Compound & Space group & System & Theory & Vibrational energy ħω of C in the fixed host (lowest of three modes) [meV] & Vibrational energy ħω of C in the fixed host (middle of three modes) [meV] & Vibrational energy ħω of C in the fixed host (highest of three modes) [meV] \\
\hline
V$_{2}$N & #162 & C$_{i}$ center, lowest-energy site, C coordinated by 6 V and 1 N, host N pushed off lattice sites & DFT-r2SCAN & 84 & 84 & 85 \\